## InSc4Se6 in Cmcm, No. 63
DFT-r2SCAN results
minimum site-exchange energy of two unlike atoms: 0.84 eV

## W4NiS8 in P-3m1, No. 164
DFT-r2SCAN results
minimum site-exchange energy of two unlike atoms: 6.03 eV